First-principles data

gas-phase reaction YCl2(OtBu) → YCl2 + OtBu by a collision-limit estimate on CCSD(T)//PBE0-D3(BJ) (remark: not checked against measurements) → upper bound on log10(k∞/s⁻¹) at 200 °C -37.9, upper bound on log10(k∞/s⁻¹) at 300 °C -28.0, upper bound on log10(k∞/s⁻¹) at 400 °C -21.1